First-principles data

Pd3PtZnCd (I4/mmm); HSEsol; calculated band gap: 0.00 eV
Ta3Nb5Pb (Imm2); DFT-HSE06; calculated band gap: 0.00 eV